First-principles data

| compound | symmetry | case | experiment | method | remark | result |
|---|---|---|---|---|---|---|
| hexagonal Sc$_{6}$CdIn | P$\bar{6}$m2, #187 | neutral C interstitial defect, 24-atom cell, from the pure elements | - | PET-MAD-S 1.6 (machine-learned potential) | - | formation energy E$_{f}$ -2.3 eV |
| hexagonal CaZn$_{5}$ | P6/mmm, #191 | - | formation enthalpy = -138.1 kJ/mol, or -0.2386 eV/atom (ξ) | revPBE | doubtful: it includes the strain energy of another functional's geometry | heat of formation -0.2 eV per atom |
| tetragonal Fe$_{2}$AsI | P4mm, #99 | 2D form, 3 layers | - | rev-vdW-DF2 | - | electronic density of states near the Fermi level (within about 0.2 eV) 0.650 states/eV per atom; spin polarization near the Fermi level 1.32 %; highest spin moment of any atom 2.361 μB |
| wurtzite indium(III) antimonide(10$\bar{1}$0) slab | - | 15.9 Å film | InSb (F-43m): ionisation energy = 4.8 eV (sum of gap and electron affinity) | DFT-r2SCAN | - | valence band maximum below the vacuum level 4.7 eV |